Computed values

| Formula | Method | Partial atomic charge (Hirshfeld) on In in product 1 [e] | Distance between the newly bonded Br and H atoms in the second product [Å] | Mayer bond order between the newly bonded Br and H atoms in the second product | Hirshfeld atomic charge of Br in the second reaction product [e] |
|---|---|---|---|---|---|
| bimolecular gas-phase abstraction step Br + In(CH<sub>3</sub>)<sub>3</sub> → In(CH<sub>2</sub>)(CH<sub>3</sub>)<sub>2</sub> + HBr | ωB97X-D3(BJ) | 0.58 | 1.42 | 0.99 | -0.10 |